With LAK on r2SCAN geometries, we obtain for a Ga atom (neighbours O at 1.87, 1.88, 1.92, 1.94 and 2.22 Å; nearest metal Ga at 2.81 Å; 2.31 Å from the defect) at an O vacancy (charge +2; the missing O was bonded to 3 Ga; nearest metals Ga at 2.2 Å, Ga at 2.3 Å, Ga at 2.7 Å, Ga at 3.3 Å and Ga at 3.8 Å) in amorphous Ga2O3 (remark: such values missed their lab check; a learned potential made the glass) a ⁷¹Ga QCC (C_Q) of 27.1 MHz and an electric-field-gradient (EFG) asymmetry η of 0.36.
With HSE06 on r2SCAN geometries, we obtain for a Ga atom (bonded to 4 O; 3.79 Å from the defect) at interstitial H (charge -1; as H on metal; nearest metals In at 1.9 Å, In at 1.9 Å, Zn at 2.9 Å, Ga at 3.1 Å and Zn at 3.7 Å) in InGaZnO4 quenched into the amorphous state at 270 K ps⁻¹ (remark: such values missed their lab check; a learned potential made the glass; usually not the lowest form at this charge) a ⁷¹Ga QCC (C_Q) of 36.9 MHz.